superlattice of alternating (111) layers of perovskite SrTiO<sub>3</sub> and SrSnO<sub>3</sub>, 2 and 2 cation planes in turn, stress-free, space group Pc, pseudocubic axes a ≤ b ≤ c by PBEsol on r2SCAN+rVV10 geometries (remark: not checked against measurements) => mean Sr Born charge Z* parallel to a 2.50 e, average Sr Born charge Z* parallel to b 2.55 e, site-averaged BEC of Sr along c 2.55 e, mean Ti Born charge Z* parallel to a 6.42 e, average Ti Born charge Z* parallel to b 6.43 e, site-averaged BEC of Ti along c 6.43 e
wurtzite AlN (P63mc), C on Al's site, charge -2, spin 1/2, about Cs symmetry, nucleus: N with 4 Al at 1.83 to 1.89 Å, 2.75 Å from the atom with the most spin by DD-PBE0 on HSE06 geometries (remark: this charge is never the stable one) => ¹⁴N isotropic hyperfine coupling constant 7.42 MHz, ¹⁴N dipolar HFCC A<sub>dip</sub> (A∥ = A<sub>iso</sub> + 2A_dip) 1.16 MHz, ¹⁴N quadrupole coupling constant e²qQ/h -0.52 MHz, local spin population from Voronoi analysis 0.022 electrons
tantalum hemicarbide (P-3m1, No. 164), W<sub>i</sub> by r2SCAN (remark: not checked against measurements) => solution energy of W relative to bulk W 8.35 eV
the aqueous cleavage of the Si-O bond of Si(OH)3-OH by water, 3 further explicit waters, in pure water, associative path by LC-ωPBE-D3(BJ)/SMD//B3LYP-D4 (remark: this method missed its lab check; in ωB97M-V/SMD it lies below a neighboring minimum, so is no barrier from that side) => Gibbs free energy of the first transition state (Si-O bond formation) relative to the separated reactants at 25 °C 61.1 kJ/mol, ΔG(TS2, 2 H transfers) vs. separated reactants at 25 °C 88.3 kJ/mol, free energy of the third transition state (2 hydrogen transfers) relative to the isolated reactants at 25 °C 88.1 kJ/mol
Co(CO)<sub>2</sub>* → Co(CO)* + CO* on Co/Si-terminated CoSi<sub>2</sub>(110) by harmonic transition-state theory on rev-vdW-DF2 (remark: this method missed its lab check on barriers; no saddle was found on the path) => lg(k<sub>fwd</sub>/s⁻¹) at 200 °C 12.2, lg(k<sub>fwd</sub>/s⁻¹) at 300 °C 12.5, lg(k<sub>fwd</sub>/s⁻¹) at 400 °C 12.7, log₁₀(k_−1/s⁻¹), reverse step, per site with θ = 1 for each reacting adsorbate, T = 300 °C 0.4
initially bare wurtzite ZnO(10-10), after adsorbing 6.0 HF per nm², reaction HF(g) → HF(surface, split or whole), 1.34 nm² cell by r2SCAN+rVV10 (remark: not checked against measurements; a rebuilt layer, which a real surface needn't reach) => mean energy change of the reaction on going from zero to this coverage -1.59 eV, mean differential reaction energy over the coverage step from 4.5 per nm² to this coverage -1.36 eV
single W adatom on Ru(0001) covered by one pseudomorphic Pd layer by PBEsol (remark: the same calculation in r2SCAN+rVV10 missed its lab check on metal adatoms; functionals disagree on its spin; the added element's arrangement is assumed) => adatom binding energy relative to the free atom (negative = bound) -4.809 eV
the gas-phase silylation RuCl2(CO)3 + Si2H6 → Ru(SiH3)Cl(CO)3 + SiH3Cl by ωB97X-D3(BJ) => entropy of reaction at 298 K and 1 bar 1.0 J/(mol K), vibrational zero-point term in Δ<sub>r</sub>H 3.4 kJ/mol
Rh(111) at a terrace loading of 1.0 Br/nm², etch step *RhBr2 + *Br → RhBr3(g) (the Rh is an adatom, and takes Br from the terrace), lateral cell area of 0.99 nm² by transition-state theory on RPBE//r2SCAN+rVV10 (remark: not checked against measurements; a higher saddle may lie on the way; its electronic state is in doubt; r2SCAN+rVV10's magnetism here may be an artefact; the products lie above the transition state) => log10 k for crossing the barrier at 25 °C (k in s⁻¹) 7.6, log10 k for crossing the barrier at 250 °C (k in s⁻¹) 9.8, log10 k for crossing the barrier at 600 °C (k in s⁻¹) 11.0
bare Mo(110), O atom (in CH3O; bonded to C, and to 3 Mo of the surface) of reacted MeOH (split into CH3O (on Mo) and H (on Mo)), coverage 0.89 per nm² by RPBE ΔSCF on r2SCAN+rVV10 geometries (remark: not checked against measurements; other products may be lower) => core-level O 1s binding-energy shift (relative to O bonded to H and C in gaseous MeOH, after adding the adsorbate-free surface's work function) -2.41 eV
Ru/o-Hf<sub>0.5</sub>Zr<sub>0.5</sub>O<sub>2</sub>/Ru stack in short circuit ((111)-oriented Pca2_1 film, (0001)-oriented metal), 6 cation planes thick, ordered alloy, at +2% biaxial strain, hcp Ru strained to fit the film, abrupt single-domain model, polarization counted from cubic fluorite by PBEsol on r2SCAN+rVV10 geometries (remark: not checked against measurements) => out-of-plane internal field E<sub>int</sub> in the film (positive if parallel to the polarization) 1.2 MV/cm
amorphous oxide with a metal composition of In:Ga:Zn = 1:1:4, Zn atom (neighbours O at 1.84, 1.88 and 1.90 Å; nearest metal Zn at 2.79 Å; 2.88 Å from the defect) at interstitial H (charge +1; as a hydroxyl; nearest metals Zn at 2.3 Å, Ga at 2.5 Å, Zn at 2.5 Å, In at 2.6 Å and Zn at 2.9 Å) by r2SCAN (remark: not checked against measurements; a learned potential made the glass; includes a lasting rearrangement of the glass; without the cell's charged background, about 0.2 eV higher per unit of positive charge; with the core hole its sign may differ) => initial-state contribution to the Zn 1s binding energy shift from the average over Zn atoms in the defect-free film 0.93 eV, defect-induced initial-state shift in the Zn 1s binding energy of the same atom 0.94 eV
HZO (Pc, No. 7), V<sub>Zr</sub>, spin magnetic moments of 0 and 1 μB in charge states 0 and -1, respectively by DD-r2SCAN (remark: the same atoms are lower as another defect; a lower electronic state was found; one vibration describes it poorly; the carrier changes its orbital on the way; the host also self-traps holes; such barriers missed their lab check, and real ones can be far lower) => classical thermal barrier for hole capture from the 1D configuration-coordinate model, starting charge state -1 0.35 eV, E<sub>b</sub> (Marcus), hole capture, q = -1 0.20 eV
N on O's site in amorphous In-Ga-Zn oxide (In:Ga:Zn = 2:1:3), at an O site originally bonded to Zn at 1.85 Å, Zn at 2.10 Å, In at 2.15 Å, Fermi level at the conduction band minimum, against ½N2 and ½O2 by DD-PBE0 (remark: a learned potential made the glass; not checked against measurements, and a related check on crystals missed; a single hole may be bound too weakly; one site in one model) => charged-state formation energy (q = 0) 4.60 eV
cubic nickel diarsenide, r2SCAN-optimized geometry by HSE06 + Boltzmann transport with a constant mean free path (remark: the same calculation in r2SCAN missed its lab check) => apparent carrier conc. n<sub>Hall</sub> at 295 K (from magnitude of avg. R<sub>H</sub>) 0.279 ×10²² cm⁻³, μ<sub>H</sub>/λ at 295 K (mean free path λ in nm) 5.71 cm2/V·s
amorphous In-Ga-Zn oxide (In:Ga:Zn = 10:1:1), O atom (bonded to 3 In; 2.96 Å from the defect) at an O vacancy (charge +2; the missing O was bonded to 3 In; nearest metals In at 2.3 Å, In at 2.3 Å, In at 2.5 Å, In at 3.1 Å and In at 3.2 Å) by r2SCAN (remark: such values missed their lab check; a learned potential made the glass) => C_Q(¹⁷O) 4.42 MHz, EFG asymmetry parameter η 0.71